Compound & Symmetry & Method & Mean imaginary dielectric constant ε₂ due to interband transitions at wavelengths of 800 to 2500 nm \\
\hline
HfNb₂Zn & P4/mmm & DFT-r2SCAN & 54 \\